O solute occupying an interstitial site at a Σ75 (3 $\bar{4}$ 0)/(2 $\bar{1}$1 10) asymmetric boundary in bcc Mo, θ = 52.2°, site ranked 135 of 142 from the most stable by a learned potential, 0.67 solute atoms per nm² / RPBE (remark: not checked against measurements) / solute energy relative to that at its most favourable site in bulk Mo (negative values indicate a segregation tendency): -0.10 eV